DFT results

orthorhombic InNi5 [Cmmm, #65], AFM, alternating (100) planes; r2SCAN-L; net magnetic moment μ 0.0 μ_B/atom
monoclinic FeNiPt2 [P2/m, #10]; r2SCAN+SOC; net magnetic moment μ 1.1 μ_B/atom
tetragonal FeGe2MnY [I-4m2, #119], under biaxial strain of -0.75% in the (001) plane; HISS; net magnetic moment μ 1.2 μ_B/atom
orthorhombic Co2FeNi2Pt [Amm2, #38], Amm2 ordered phase, 57% dissimilar pairs; GGA-PBEsol; net magnetic moment μ 1.3 μ_B/atom
Ti3Co5Al4 [Pmm2]; r²SCAN; net magnetic moment μ 0.2 μ_B/atom
tetragonal CuFeS2 [I-4, #82], uniaxial strain ∥ [001]: +4.5%; r²SCAN; net magnetic moment μ 0.0 μ_B/atom
tetragonal Ga5PtU [P4/mmm, #123]; r²SCAN (remark: not the ground state; doubtful); net magnetic moment μ 0.2 μ_B/atom
tetragonal CuMn3Pt12 [P4/mmm, #123]; rev-vdW-DF2; net magnetic moment μ 0.8 μ_B/atom
cubic Co8Mn4Ta3V [Pm-3m, #221], under biaxial strain of +0.5% in the (111) plane; r²SCAN; net magnetic moment μ 1.5 μ_B/atom
trigonal Cl6CrMgRb [P312, #149]; r²SCAN; net magnetic moment μ 0.3 μ_B/atom
Ni8AgAu3 [P-6m2]; r²SCAN; net magnetic moment μ 0.4 μ_B/atom
tetragonal Fe2Mn5Ni7 [P4/mmm, #123]; GGA-PBEsol; net magnetic moment μ 2.0 μ_B/atom
perovskite-type CMn4, uniaxial strain ∥ [001]: +3.6%; GGA-PBEsol (remark: doubtful); net magnetic moment μ 0.0 μ_B/atom
monoclinic Li2O4Rb2Rh [C2/m, #12], lattice fixed to that of K2Li2RhO4; GGA-PBEsol; net magnetic moment μ 0.1 μ_B/atom
monoclinic Cd2IrO4 [P2/m, #10], lattice fixed to that of Mn2IrO4; vdW-DF-cx; net magnetic moment μ 0.0 μ_B/atom
orthorhombic AlCo3Pt [Imm2, #44]; PBEsol+SOC; net magnetic moment μ 0.9 μ_B/atom
tetragonal CrCu9Sc2 [P4/mmm, #123]; mBEEF; net magnetic moment μ 0.4 μ_B/atom
tetragonal Al5CoMn4 [P4/mmm, #123]; HLE17; net magnetic moment μ 1.2 μ_B/atom
tetragonal Ca2N2Ni [I4/mmm, #139], sheared by +2.4% between the [001] and [110] axes; HSEsol; net magnetic moment μ 0.0 μ_B/atom
rhombohedral BaNiO8Se2 [R-3, #148]; PBE0; net magnetic moment μ 0.2 μ_B/atom
cubic CoGaRuTa [F-43m, #216], under biaxial strain of +2% in the (111) plane; PBEsol+SOC; net magnetic moment μ 0.2 μ_B/atom
trigonal Fe2Mn3Pt [P3m1, #156]; r²SCAN (remark: not the ground state); net magnetic moment μ 2.9 μ_B/atom
tetragonal CeCoSb2 [P4/nmm, #129]; optB86b-vdW+SOC; net magnetic moment μ 0.2 μ_B/atom
rhombohedral CoIrZr2 [R-3m, #166], sheared by +2.25% between the [110] and [001] axes; GGA-PBEsol; net magnetic moment μ 0.0 μ_B/atom